First-principles data

formula  space group  case  method  remark  γ_surf [J/m2]
Ni4Zn5As4  P-43m  (211) surface, no spin  r²SCAN  -  0.60
willemite-type GeO4Zn2(11-20) surface  -  -  r²SCAN  -  1.04
orthorhombic GeNi(101) surface  Pnma  NM calculation  r²SCAN  -  1.50
Cu2GeHgSe2Te2(111) surface  C2  -  r2SCAN+rVV10  -  0.50
Hf2N5Sc2Sr(31-2) surface  C2/m  -  r²SCAN  -  1.12
CHf2In2(0001) surface  R-3m  -  r²SCAN  -  0.75
Mn3Os4Si(321) surface  Im-3m  -  r²SCAN  -  2.95
Ba16O40OsW7(201) surface  Cm  -  r²SCAN  may be polar  0.55